First-principles data

At the r²SCAN+rVV10 level, C3H6KO7P (space group P212121) shows a hole mass (along a) of 5.4 m_e.
According to r2SCAN, Al₁₄Co₃Y₂ (space group P6₃/mmc, hexagonal) has a field gradient Vzz (Co) of 1.13 ×10²¹ V/m², a field gradient's asymmetry (Co) of 0.43, a quadrupole coupling size (Co) of 11.5 MHz and a highest NQR line (Co) of 2.42 MHz.